DFT results

rev-vdW-DF2 predicts that RuCl₂(CO)* → RuCl(CO)* + Cl* on Al/Ru-terminated RuAl(110) has a length of the breaking Ru-Cl bond in the transition state of 3.19 angstrom, an abs(ν$_{imag}$) at the TS, rigid slab of 45 1/cm, a transition-state net Bader charge of the adsorbate of -2.14 e and a zero-point energy correction to the forward activation energy of -0.01 eV.